Within r2SCAN, a (101)-oriented surface of RuSc3C4 [#71] is found to have a work function of 2.8 eV. Within r2SCAN, a (011)-oriented surface of Ti3BO [#62] is found to have a work function of 3.9 eV. A (001)-oriented surface of V3NbC2 [#74] was studied in r2SCAN, where its work function equals 3.4 eV. A (011)-oriented surface of Co2MnB [#62] was studied in r2SCAN, where its work function equals 4.1 eV. Within r2SCAN+rVV10, a (0001)-oriented surface of Sn2CaTe4 [#166] is found to have a work function of 5.2 eV. Within r2SCAN+rVV10, the (001) surface of BaY2Sn2Se [Pmmn] is found to have a work function of 1.6 eV. Within r2SCAN, a (112)-oriented surface of W4VGe2Si [#140] is found to have a work function of 4.3 eV. A (2-1-12)-oriented surface of Au2Ag7 [#162] was studied in r2SCAN, where its work function equals 4.4 eV.